Calculated properties

rhombohedral Nd<sub>2</sub>SBr<sub>2</sub> (R-3m, rhombohedral) was studied in rev-vdW-DF2, where its mass density equals 5.59 g/cm3, its formation energy ΔE<sub>cp</sub> relative to the most competing phases equals -41 meV per atom and its density of states at the Fermi level equals 0.33 per eV per atom.
tetragonal Fe<sub>2</sub>ZnCu<sub>6</sub>Ge<sub>3</sub>S<sub>12</sub> (I-4, tetragonal) was studied in r²SCAN, where its mass density equals 4.36 g/cm3, its formation energy ΔE<sub>cp</sub> relative to the most competing phases equals 3 meV per atom and its cohesive energy (E<sub>coh</sub>) equals 3.88 eV atom⁻¹.